Ta2Nb3TiC6 (Pm, no. 6) | r²SCAN+rVV10 (remark: doubtful: it includes the strain energy of another functional's geometry) | enthalpy of formation -0.80 eV/atom
TiNbN2 (R-3m) | DFT (LDA) (remark: doubtful: it includes the strain energy of another functional's geometry) | enthalpy of formation -1.82 eV/atom